{"formula": "Al3NP2", "sg": "P3m1, #156", "case": "neutral Li_i defect, 24-atom cell, μi = μi(pure element)", "xc": "PBE", "remark": "doubtful: it includes the strain energy of another functional's geometry", "ΔEf [eV]": -0.03}
{"formula": "HfSi3O8", "sg": "Immm", "xc": "LDA", "remark": "doubtful: it includes the strain energy of another functional's geometry", "ΔEf [eV atom⁻¹]": -3.09}
{"formula": "W2CSi", "sg": "P-6m2, #187", "xc": "PBEsol", "lattice parameter a [Å]": 2.971, "unit-cell parameter c [Å]": 6.505, "density [g/cc]": 13.62, "average nearest-neighbour interatomic distance [Å]": 2.289, "average nearest-neighbor distance around W (CN = 3) [Å]": 2.209}
{"formula": "LiTiO2", "sg": "I41/amd, #141", "xc": "PW91", "average DOS within approximately ±0.4 eV of the Fermi level [states/eV per atom]": 0.317}
{"formula": "BaHfCCl", "sg": "R3m, #160", "case": "(11-20) slab, thickness t = 7.1 Å", "xc": "PET-OMat-S (machine-learned potential)", "γ_surf [J/m²]": 0.55}
{"formula": "rock-salt AlAs", "sg": "Fm-3m", "xc": "MS2", "average DOS within approximately ±0.2 eV of the Fermi level [states/eV per atom]": 0.380, "average Fermi velocity [10⁵ m/s]": 7.201}
{"formula": "WGeSi", "sg": "I4mm, #107", "case": "(100) slab, thickness t = 9.8 Å", "xc": "PBE", "remark": "doubtful: it includes the strain energy of another functional's geometry", "γ_surf [J/m²]": 2.24}
{"formula": "Mg3As2", "sg": "P42/nmc", "case": "neutral Mg vacancy (site 3 of 3), 40-atom cell, Mg-rich", "xc": "PBEsol", "ΔEf [eV]": 3.31}
{"formula": "4H-gallium selenide", "case": "2D sheet, number of layers: 3", "xc": "r2SCAN+D3(BJ)", "remark": "doubtful", "conduction-band effective mass [mₑ]": 0.15}
{"formula": "Cu7Ni", "sg": "Fm-3m", "case": "neutral Cu vacancy (next to 12 Cu), 32-atom cell", "xc": "PBEsol", "average DOS within approximately ±0.4 eV of the Fermi level [states/eV per atom]": 0.388}
{"formula": "W2GeSi3", "sg": "Cm, #8", "xc": "r²SCAN", "lattice parameter a [Å]": 8.533, "unit cell dimension b [Å]": 3.241, "unit-cell parameter c [Å]": 6.487, "β (conventional cell) [°]": 112.3}
{"formula": "Fe6PtNi", "sg": "P-6m2", "xc": "PBEsol", "remark": "doubtful: it relaxed to a cell whose proportions differ from the given one's by over 8%", "V/N [A^3/atom]": 10.8}
{"formula": "Hf2Zr2Si4Se3S", "sg": "I4mm", "xc": "PET-OMAD-S (machine-learned potential)", "V/N [A^3/atom]": 17.4}
{"formula": "Ti3AlC", "sg": "Pm-3m", "case": "neutral C vacancy, 40-atom cell", "xc": "r²SCAN", "average outward displacement of the defect's nearest neighbors [Å]": -0.056, "maximum displacement of a host atom from its unrelaxed position [Å]": 0.056}
{"formula": "Cd5S3Se2", "sg": "Cm, #8", "xc": "PBE", "average nearest-neighbor distance around Cd (CN = 4) [Å]": 2.613}
{"formula": "Si3Ge3N8", "sg": "R-3m", "xc": "MACE-MPA-0 (machine-learned potential)", "G_Hill [GPa]": 205.7, "isotropic Young's modulus in the Voigt–Reuss–Hill (VRH) scheme [GPa]": 483.0, "max. Γ phonon freq. (computed cell) [cm⁻¹]": 884.7, "alloy formation enthalpy from the Fd-3m parent compounds Si3N4 and Ge3N4 [meV/atom]": -30.16, "Poisson's ratio (Hill)": 0.174, "theoretical Vickers hardness (Hv, empirical model) [GPa]": 31.06}
{"formula": "Ga2PAs", "sg": "P3m1", "case": "(11-20) surface, 7.8 Å film", "xc": "HSE06@PBE", "conduction band minimum below the vacuum level [eV]": 3.55}
{"formula": "2H-aluminum phosphide", "case": "(11-20) slab, thickness t = 3.9 Å", "xc": "LDA", "γ_surf [J/m²]": 0.93}
{"formula": "PdPtTe2", "sg": "P21/m, #11", "xc": "PET-OMat-S (machine-learned potential)", "compression modulus [GPa]": 46}
{"formula": "ZrGa3", "sg": "C2/m, #12", "case": "neutral H_i defect, Zr-rich limit, 32-atom supercell", "xc": "r²SCAN", "remark": "doubtful: it includes the strain energy of another functional's geometry", "ΔEf [eV]": 0.62}
{"formula": "Al2PSb", "sg": "P3m1, #156", "case": "Si_P defect, doped with 11.1% silicon", "xc": "LDA", "computed largest Eg near the Fermi energy [eV]": 0.300, "computed E_LUMO − E_HOMO [eV]": 0.000}
{"formula": "zinc-blende indium phosphide", "case": "(110) slab, thickness t = 12.5 Å", "xc": "PBEsol", "average nearest-neighbour interatomic distance [Å]": 2.524, "extent of the slab's atomic coordinates along the surface normal [Å]": 10.87, "shortest interatomic distance d_min [Å]": 2.509}
{"formula": "Mg2ClBr3", "sg": "P2/m, #10", "xc": "PBE+D3(BJ)", "G_Hill [GPa]": 11.65, "isotropic Young's modulus in the Voigt–Reuss–Hill (VRH) scheme [GPa]": 29.17, "Poisson's ratio (Hill)": 0.252}
{"formula": "TaHfSe4", "sg": "P-6m2, #187", "case": "I_Se defect (next to 3 Hf), 1 in every 16 substituted", "xc": "PBE+D3(BJ)", "average DOS within approximately ±0.4 eV of the Fermi level [states/eV per atom]": 0.536}
{"formula": "Sn2S3Se", "sg": "Cm, #8", "case": "2D sheet, number of layers: 2", "xc": "r2SCAN+D3(BJ)", "average nearest-neighbour interatomic distance [Å]": 2.593, "thickness t measured between outermost atomic centres [Å]": 9.125, "average spacing between adjacent layers [Å]": 6.055}
{"formula": "InAlAsSb", "sg": "R3m, #160", "case": "neutral Al_In defect, 28-atom cell, μi = μi(pure element)", "xc": "PBEsol", "ΔEf [eV]": -0.23}
{"formula": "HfTi7Si8", "sg": "Pm, #6", "case": "neutral V_Si defect (site 3 of 8), 32-atom cell, μi = μi(pure element)", "xc": "r²SCAN", "ΔEf [eV]": 2.62}
{"formula": "CsCl-type SiRu", "sg": "Pm-3m, #221", "case": "Hf_Si defect, 1 in every 16 substituted", "xc": "MS2", "remark": "doubtful: it includes the strain energy of another functional's geometry", "substitutional energy [eV]": -0.24}
{"formula": "Pb2HfZrO6", "sg": "P4/mmm, #123", "xc": "PBEsol", "remark": "doubtful", "hole effective mass mh* harmonically averaged over directions [mₑ]": 0.462}
{"formula": "HfZrBr6Cl2", "sg": "P1, #1", "xc": "PW91", "remark": "doubtful: it includes the strain energy of another functional's geometry", "ΔEf [eV atom⁻¹]": -1.64}
{"formula": "Zn4S2SeTe", "sg": "R3m", "case": "neutral S vacancy (site 2 of 2), 32-atom cell", "xc": "PBE", "average outward displacement of the defect's nearest neighbors [Å]": -0.028, "maximum displacement of a host atom from its unrelaxed position [Å]": 0.685}
{"formula": "BiSbTe3", "case": "neutral V_Te defect (next to 1 Bi and 2 Sb) in a sheet, supercell of 20 atoms", "xc": "revPBE+D3(BJ)", "remark": "doubtful", "ionisation energy [eV]": 4.51}